Computed values

tetragonal Ir2CrGa in P4/mmm, No. 123
functional: r²SCAN
maximum ρλ over the transport axes: 16.2 ×10⁻¹⁶ Ω m²

tetragonal La2Ir3PtSi4 in P-4m2, No. 115
functional: r²SCAN
minimum Ir–Si interatomic distance: 2.43 angstrom
minimum Pt–Si interatomic distance: 2.50 angstrom
minimum La–Ir interatomic distance: 3.19 angstrom

rhombohedral Po (polonium) in R-3m, No. 166
functional: HSE
calculated VBM–CBM gap: 0.00 eV
experimental value: band gap 0 eV (β, simple rhombohedral, metallic, no gap)

orthorhombic BaPd5Sb2 in Immm, No. 71
functional: r²SCAN
occupation n_5p per Sb atom: 3.5
antimony 5p band centre (filled states only, Fermi level at zero): -3.75 eV